First-principles data

DFT (PBE) run on CoAl5 (space group P2/m, monoclinic), +2% biaxial (001) strain at constant perpendicular cell length finished: D(E) averaged from about 0.2 eV below to about 0.2 eV above E_F = 0.404 states/eV per atom, energy difference ΔE with respect to the unstrained lattice = 7.496 meV atom⁻¹, direction-averaged in-plane stress σ_ip (positive for tension) = 3.991 GPa